First-principles data

amorphous oxide of In and Ga in the atomic ratio 3:1, In atom (bonded to 5 O; 3.79 Å from the defect) at interstitial H (charge +1; as a hydroxyl; nearest metals Ga at 2.5 Å, In at 2.7 Å, Ga at 2.9 Å, Ga at 3.2 Å and In at 3.2 Å) | LAK on r2SCAN geometries (remark: such values missed their lab check, which had only other elements; a learned potential made the glass) | ¹¹⁵In NQCC (C_Q) -163 MHz
parallel-stacked bilayer H-MoTe2 (AbA BcB), stacking notation starts at the bottom, capitals mark anions | HSE06 on r2SCAN+rVV10 geometries (remark: not checked against measurements) | VB splitting at K (top two bands) 59 meV | change in average atomic-site electrostatic potential from the bottom layer to the top layer -49.1 mV
bare rutile-phase SnO2(110) slab, reaction Sn* + H(Me2amd)(g) → Sn(Me2amd)* + H* (on O) (Me2amd = N,N'-dimethylacetamidinate) at a top Sn atom (originally bonded to 5 O), A = 1.29 nm² per surface cell | r2SCAN+rVV10 (remark: not checked against measurements; sensitive to the slab's thickness) | reaction energy ΔE for taking up the ligand -3.48 eV
monoclinic HfO2 (P21/c), C on O's site, on the O site with 3 Hf neighbours at a mean 2.08 Å, net spin 0 μB at charge +6 and 1 μB at charge +5 | r2SCAN (remark: it has rearranged away from the named sites; one charge is never the lowest (negative U); an unsure charge correction; such values missed their lab check) | emission bandwidth at 0 K for electron capture by a center of charge +6 0.44 eV
coherent epitaxial Ir film on Nb(100) | PBEsol (remark: the same calculation in r2SCAN+rVV10 missed its lab check on wetting) | ΔEf (ML 1) per atom vs. unstrained bulk metal, negative for wetting -0.93 eV | layer 2 addition energy per atom, relative to the equilibrium bulk metal 1.00 eV | layer 3 addition energy per atom, relative to the equilibrium bulk metal 0.46 eV | change in surface free energy from the first ML at 0 K, with the metal chemical potential set to the bulk metal -1.39 J/m^2 | Eb per atom at 1 ML vs. free atoms (positive = bound) 9.30 eV | energy per atom to bury the first monolayer beneath the top substrate layer 0.27 eV
isolated Na atom dissolved in a-SiOC (9% C, no H), charge state q = +1, electron chemical potential at midgap, average over the cells' most stable sites | PBEsol on r2SCAN geometries (remark: not checked against measurements; the glass is a bond-switching model) | solution energy referenced to bulk Na -1.67 eV | solution energy relative to a free Na atom -2.82 eV
the gas-phase dissociation MoHF4⁺ (rearranged) → MoHF3 + F⁺ | ωB97M-V//ωB97X-D3(BJ) (remark: not checked against measurements; spin-contaminated; lacks the spin-orbit correction) | energy change on dissociation at 0 K 11.98 eV
bixbyite In2O3 (Ia-3), F on O's site next to N on O's site, in its lowest form at each charge | HSE06 (remark: not checked against measurements) | relaxation volume in charge state +1 with the Fermi level at the valence band maximum 4.8 Å3 | relaxation volume of the defect with charge +1, electron chemical potential at the CBM 10.7 Å3
ion-pair dissociation of gaseous LiH into Li⁺ and H⁻ by electron impact | CCSD(T)//ωB97X-D3(BJ) (remark: not checked against measurements) | Eth (thermochemical, 0 K) 7.05 eV
C2H4/C49-TiSi2(021) (Si-terminated, a < c < b) | RPBE//rev-vdW-DF2 (remark: the same calculation in rev-vdW-DF2 missed its lab check) | adsorbate binding energy (negative = attractive) -0.52 eV | formation energy w.r.t. CH4(g) + H2(g) 1.91 eV
unimolecular decomposition of the free MgBr(OH) cation to Br + Mg(OH)⁺ | ωB97M-V//ωB97X-D3(BJ) (remark: not checked against measurements) | energy change on dissociation at 0 K 1.15 eV
bare W(110) surface, HfCl4 adsorbed on a full inhibitor layer of dichlorodimethylsilane (bound by SiMe2Cl2 → SiC2H6* + 2 Cl*; 2.0 per nm²), slab cell with a surface area of 1.48 nm² | r2SCAN+rVV10 (remark: the inhibitors move aside, over an unknown barrier) | d_min(Cl_molecule–W_surface) 2.52 angstrom | d_min(Hf_molecule–Cl_inhibitor) 2.56 angstrom | z-position of the precursor Hf relative to the top heavy atom of the undisturbed layer 0.4 angstrom | net molecular charge in the adsorbed state (Bader partitioning) -0.10 e
otherwise H-covered Ge(001)-2×1, strained by +1.5% in its plane, reaction Cl* + H* → HCl(g) (recombinative desorption) with one atom from each of two neighbouring top atoms that aren't dimerised (GeH-Cl and GeH-H), 2.64 nm² cell | rev-vdW-DF2//r2SCAN+rVV10 (remark: r2SCAN+rVV10 missed its lab check on barriers; a lower path may exist) | E_act 1.70 eV | reverse barrier height with respect to the products in their adsorbed state 1.32 eV
TaC (tantalum monocarbide) (Fm-3m), (100)-oriented surface, 15.6 Å slab model cleaved across an interlayer gap of 2.23 Å, relaxed with (1×1) periodicity, each face ending in Ta and C, C atom nearest the vacuum | r2SCAN | out-of-plane displacement Δz from the bulk site (positive outward) 0.04 angstrom | displacement parallel to the surface from the ideal bulk site 0.00 angstrom | Bader charge -1.84 e | d_min(C-Ta) 2.239 angstrom
reaction Ni(EtCp)* → Ni* + (EtCp)* on Ni/Si-terminated NiSi(111) | RPBE//rev-vdW-DF2 (remark: this method puts whole depositions too far uphill) | reaction energy at infinite separation of the adsorbed species -0.09 eV
gas-phase dissociative electron attachment e⁻ + MeOCH2CH2OMe → CH3OCH2CH2OCH2⁻ + H, parent molecule: 1,2-dimethoxyethane | CCSD(T)//ωB97X-D3(BJ) (remark: not checked against measurements) | Eth (thermochemical, 0 K) 3.95 eV